Simulation summary

C₈H₁₄N₄OS (No. 2)
functional: r2SCAN+rVV10
electrons per atom (filled shells, C 2p): 2.8
band centre from the valence band top (filled shells, C 2p): -4.58 eV
electrons per atom (filled shells, H 1s): 0.7
band centre from the valence band top (filled shells, H 1s): -4.87 eV
electrons per atom (filled shells, O 2p): 4.6
band centre from the valence band top (filled shells, O 2p): -3.31 eV

SnCl₄·8H₂O (No. 15)
functional: r2SCAN+rVV10
electrons per atom (filled shells, H 1s): 0.4
band centre from the valence band top (filled shells, H 1s): -6.47 eV
electrons per atom (filled shells, Cl 3p): 5.5
band centre from the valence band top (filled shells, Cl 3p): -0.93 eV

Sr₂SnGe (No. 38)
functional: r²SCAN
electrons per atom (filled shells, Ge 4p): 3.6
band centre from the Fermi level (filled shells, Ge 4p): -2.22 eV

CsUPuO6 (Imma)
functional: r2SCAN+U
electrons per atom (filled shells, Cs 5p): 5.9
band centre from the valence band top (filled shells, Cs 5p): -7.22 eV
electrons per atom (filled shells, U 6d): 1.7
band centre from the valence band top (filled shells, U 6d): -3.57 eV
electrons per atom (filled shells, U 5f): 2.4
band centre from the valence band top (filled shells, U 5f): -2.28 eV

YPtIn₅ (No. 123)
functional: r²SCAN
electrons per atom (filled shells, In 5p): 2.0
band centre from the Fermi level (filled shells, In 5p): -3.64 eV

CaZn₂Ge₂ (No. 129)
functional: r²SCAN
electrons per atom (filled shells, Zn 3d): 10
band centre from the Fermi level (filled shells, Zn 3d): -8.01 eV
electrons per atom (filled shells, Ge 4s): 1.7
band centre from the Fermi level (filled shells, Ge 4s): -8.84 eV
electrons per atom (filled shells, Ge 4p): 3.8
band centre from the Fermi level (filled shells, Ge 4p): -3.24 eV

Nd₅Bi₃ (No. 193)
functional: r2SCAN+rVV10
electrons per atom (filled shells, Nd 5d): 2.2
band centre from the Fermi level (filled shells, Nd 5d): -1.60 eV
electrons per atom (filled shells, Bi 6s): 1.6
band centre from the Fermi level (filled shells, Bi 6s): -11.09 eV
electrons per atom (filled shells, Bi 6p): 3.6
band centre from the Fermi level (filled shells, Bi 6p): -2.69 eV

FrSc₅Se₈ (No. 12)
functional: r2SCAN+rVV10
electrons per atom (filled shells, Sc 3d): 1.6
electrons per atom (filled shells, Se 4p): 4.8
band centre from the valence band top (filled shells, Se 4p): -2.17 eV

RbKCdI₄ (No. 11)
functional: r2SCAN+rVV10
electrons per atom (filled shells, I 5p): 5.6
band centre from the valence band top (filled shells, I 5p): -1.14 eV

C19H13BrO3S (P-1)
functional: r2SCAN+rVV10
electrons per atom (filled shells, C 2p): 2.8
band centre from the valence band top (filled shells, C 2p): -5.12 eV
electrons per atom (filled shells, H 1s): 0.7
band centre from the valence band top (filled shells, H 1s): -6.02 eV
electrons per atom (filled shells, O 2p): 4.5
band centre from the valence band top (filled shells, O 2p): -4.53 eV

SrCaPd₅As₂ (No. 123)
functional: r²SCAN
electrons per atom (filled shells, Pd 4d): 9.4
band centre from the Fermi level (filled shells, Pd 4d): -2.90 eV
electrons per atom (filled shells, As 4s): 1.6
band centre from the Fermi level (filled shells, As 4s): -11.65 eV
electrons per atom (filled shells, As 4p): 3.8
band centre from the Fermi level (filled shells, As 4p): -3.86 eV

La₅Ru₃Al₂ (No. 199)
functional: r²SCAN
electrons per atom (filled shells, Al 3p): 2.0
band centre from the Fermi level (filled shells, Al 3p): -2.17 eV

NH₄ScF₄ (No. 62)
functional: r2SCAN+rVV10
electrons per atom (filled shells, F 2p): 5.6
band centre from the valence band top (filled shells, F 2p): -1.13 eV

HfTi₅In₄ (No. 123)
functional: r²SCAN
electrons per atom (filled shells, Hf 5d): 3.1
band centre from the Fermi level (filled shells, Hf 5d): -1.63 eV
electrons per atom (filled shells, Ti 3d): 2.9
band centre from the Fermi level (filled shells, Ti 3d): -1.45 eV
electrons per atom (filled shells, In 5s): 1.1
band centre from the Fermi level (filled shells, In 5s): -6.39 eV

RbNa₂AsS₄ (No. 121)
functional: r2SCAN+rVV10
electrons per atom (filled shells, Rb 4p): 6.0
band centre from the valence band top (filled shells, Rb 4p): -9.66 eV
electrons per atom (filled shells, As 4s): 1.4
band centre from the valence band top (filled shells, As 4s): -12.52 eV
electrons per atom (filled shells, As 4p): 2.7
electrons per atom (filled shells, S 3p): 4.9

RaUSi₂O₈ (No. 63)
functional: r²SCAN
electrons per atom (filled shells, O 2p): 4.9
band centre from the valence band top (filled shells, O 2p): -2.29 eV